DFT results

According to r2SCAN meta-GGA, monoclinic CoGe has a permittivity at 633 nm (ε1) of 1.8 and a permittivity at 633 nm (ε2) of 16.

At the r2SCAN shifted to the HSE06 gap + spin-orbit coupling level, the lithium silver bismuth sulfide LiAg2Bi3S6 (#12) shows a refractive index at 589 nm (along b) of 4.54, a refractive index at 589 nm (at 25° from a) of 4.61 and a refractive index at 589 nm (at 14° from c) of 4.72.

According to HSE06 hybrid DFT, the calcium lanthanum copper oxide CaLa2Cu2O6 (#139) has a sizes of the largest moments within atomic spheres (Cu) of 0.67 μB.

At the r2SCAN meta-GGA level, the plutonium iridium hydride PuIrH3 (#2) shows a nearest neighbours (Ir–H) of 1.67 Å and a nearest neighbours (Pu–H) of 2.37 Å.